DFT results

We ran BEEF-vdW on Ag2CO3 (P21/m) (-0.75% uniaxial strain along [100]) (remark: doubtful) and found that its m$_{h}$* (harmonic average over directions) is 1.267 m₀.